Computed values

At the LDA level, a Ge substitutional on Al in cubic aluminum antimonide (site fraction 1/27) (remark: doubtful: it includes the strain energy of another functional's geometry) shows a substitutional energy of 1.11 eV.
According to PET-MAD-S 1.6 (machine-learned potential), TaNaN2 [I-42d] has an elastic constant C44 of 47.91 GPa, an isotropic Poisson ratio (VRH) of 0.276, an isotropic aggregate VP of 4.153 km s⁻¹, a polycrystalline transverse sound velocity of 2.310 km s⁻¹ and a Debye temperature from elastic constants of 305.3 K.
According to PET-OMat-S (machine-learned potential), W2MoV8Hf [P3m1] has an average volume per atom of 14.8 Å3/atom.
At the optB88-vdW level, a neutral native Y interstitial in TaZr3Y3N8 [R-3m] (60-atom supercell) (remark: doubtful) shows a density of states within about 0.4 eV of the Fermi energy of 0.162 states/eV per atom.
At the mBEEF level, Ir2Ba2S3O [Pm] (remark: doubtful: it includes the strain energy of another functional's geometry) shows an E_f of -1.24 eV per atom.
At the HSE03 level, a Si substitutional on N in P4N3Cl11 [R3] (site fraction 1/6) shows a theoretical largest energy gap near the Fermi level of 1.765 eV, a theoretical occupied-unoccupied gap of 1.765 eV, a total magnetization of the cell of 1 Bohr magnetons and a highest spin magnetic moment among all atomic sites of 0.285 Bohr magnetons.
According to GGA-PBEsol, the (11-20) face of CoSrGe2 [R-3m] (film 8.0 angstroms in thickness) has a mean nearest-neighbour distance of 2.549 Å, a slab thickness between the outermost nuclei of 6.386 Å and a min. internuclear distance of 2.323 Å.
At the r²SCAN level, Bi3Pd4 [I4/mmm] shows a theoretical E_gap of 0.00 eV.
According to vdW-DF-cx, Ag substituting for Pd in CaPd2Zn2 [P4/mbm] (1 in 12) has a density of states within about 0.4 eV of the Fermi energy of 0.352 states/eV per atom.
According to r²SCAN, the (10-11) face of Rh4Ru [R-3m] (film 9.2 angstroms in thickness) has a surface formation energy of 2.71 J/m^2.
At the r2SCAN+SOC level, a neutral Te-on-Ti antisite (next to 6 Se) in Hf3Ti2Se9Te [P3m1] (45-atom cell, from the pure elements) (remark: doubtful: it includes the strain energy of another functional's geometry) shows a formation energy of 4.08 eV.
According to r2SCAN+rVV10, the (101) face of FeTa5 [P4/mmm] (film 6.0 angstroms in thickness) has a magnetization M of 0.26 μB/atom.
According to GGA-PBEsol, a (110)-oriented film of PtTi (roughly 8 angstroms thick) has a density of states within about 0.2 eV of the Fermi energy of 0.909 states/eV per atom.
At the GGA-PBEsol level, an Ag substitutional on Pd (site 2 of 3) in Ba2Pd4As3Bi [C222] (site fraction 1/12) shows a density of states within about 0.4 eV of the Fermi energy of 0.504 states/eV per atom.
At the r²SCAN level, Zn2SrF6 [P-31m] shows an average volume per atom of 14.1 Å3/atom.
At the r2SCAN+D3(BJ) level, the (110) face of monoclinic hafnium oxide (film 7.2 angstroms in thickness) shows a surface formation energy of 1.76 J/m^2.